formula, symmetry, case, functional, remark, result, experimental value
cubic Ba2Pa2O7, Fd-3m, "ion: Cu, by: interstitial", the learned potential PET-MAD (on structures that it relaxed and DFT didn't), -, ML-potential diffusion barrier for interstitial Cu 2.17 eV; energy barrier for interstitial copper migration in three dimensions from a machine-learned interatomic potential 2.17 eV, -
trigonal Na3ErCl6, P-3c1, -, r2SCAN, -, ΔH_f -2.3 eV per atom, -
rhombohedral NaInI2, R-3m, -, r2SCAN, -, ΔH_f -1.0 eV per atom, -
tetragonal Ir5In2Ga4, I4/mmm, -, r2SCAN, -, density 14.38 g/cm³; cohesive energy 5.05 eV per atom; DOS(E_F) 0.22 per eV per atom, -
MgNi2Ge, Fm-3m, -, r2SCAN, -, magnetic moment 0.0 μB per atom, -
LaRh, Cmcm, -, PBEsol, -, atomic volume 23 A^3/atom, -
tetragonal Pt2Si, I4/mmm, -, r2SCAN, -, ΔH_f -0.8 eV per atom, formation enthalpy -213 kJ/mol (298 K)
La2RhCuAs2, P-6m2, (10-12) surface, "PET-MAD, on structures that it relaxed and DFT didn't", "on the CuAs side of (10−12), nearest to As and Cu", co-adsorption energy of neighbouring N2 fragments from a machine-learning interatomic potential at its own optimised geometries 0.08 eV, -
trigonal HfTl, P-3m1, -, r2SCAN, -, magnetic moment 0.0 μB per atom, -
Re2Al, I4/mmm, -, PBE, -, density 15.29 g/cm³; signed distance to the hull of all other phases (positive above) -49 meV atom⁻¹; cohesive energy 6.62 eV per atom; DOS(E_F) 0.48 per eV per atom, -
tetragonal Cs2HgF4, I4/mmm, O dopant on a F site, r2SCAN, -, defect Huang-Rhys factor S 41.5; room-temperature emission bandwidth 0.60 eV, -
CsBePS4, I-4, (100) surface, r²SCAN+rVV10, -, ionization potential (IP) 5.8 eV, -